Within PBEsol, Mn3Fe3Si2 (P-6m2, no. 187) is found to have a formation enthalpy of -0.28 eV atom⁻¹. Within LDA, Pb3Zn2S3Se2 (R3m, no. 160) is found to have a hole effective mass m_h* harmonically averaged over directions of 0.644 m₀. Zn3CdSn2O8 (Pm) (-3.6% uniaxial strain along [001]) was studied in PBEsol, where its a-axis length equals 5.384 Å, its unit-cell parameter b equals 3.302 Å, its unit-cell parameter c equals 9.277 Å, its crystallographic density D_x equals 6.786 g/cm³, its average nearest-neighbor distance ⟨d_NN⟩ equals 1.988 Å and its minimum distance from Cd to its nearest neighbors equals 2.078 Å. Within SevenNet-l3i5 (machine-learned potential), Pd3Ni3Si2 (Pmmm, no. 47) is found to have a formation enthalpy of -0.40 eV atom⁻¹. ordered Sr0.5Ca0.5RuO3 (Imm2, no. 44) was studied in HSEsol, where its theoretical bandgap equals 0.00 eV. VFe2Co (P4/mmm, no. 123) (+0.75% uniaxial strain along [100]) was studied in rev-vdW-DF2 (remark: doubtful), where its N(E) within ~0.2 eV of E_F equals 1.040 states/eV per atom, its mean carrier speed at the Fermi energy equals 2.158 10⁵ m/s, its DOS spin polarization near E_F equals -68.69 % and its largest atomic spin magnetic moment equals 1.721 Bohr magnetons. NbAlB4 (Pmmm, no. 47) was studied in PBE (remark: without LO-TO splitting), where its highest Γ-point phonon frequency equals 949 cm^-1. InGa2N2Sb (P3m1, no. 156) was studied in WC, where its N(E) within ~0.2 eV of E_F equals 0.240 states/eV per atom. ordered Sn0.5Ge0.5N (Ima2, no. 46) (+3.6% shear strain between [001] and [100]) was studied in PBEsol, where its hole effective mass m_h* harmonically averaged over directions equals 0.582 m₀, its elastic strain energy equals 2.712 meV/atom and its stress in shear equals 1.754 GPa. Within PBE+D3(BJ), ZrPtS4 (P2/m, no. 10) is found to have an a-axis length of 5.608 Å, a unit-cell parameter b of 3.609 Å, a unit-cell parameter c of 5.829 Å, a crystallographic density D_x of 5.842 g/cm³, an average nearest-neighbor distance ⟨d_NN⟩ of 2.451 Å and a ∠(a, c) of the conventional cell of 92.93 degrees. SnCSiO6 (P2, no. 3) was studied in PBE, where its mean C-site bond distance (CN = 4) equals 1.391 Å. Within PBEsol, ScYAl2As4 (I4/mmm) is found to have an average volume per atom of 20.5 Å³/atom.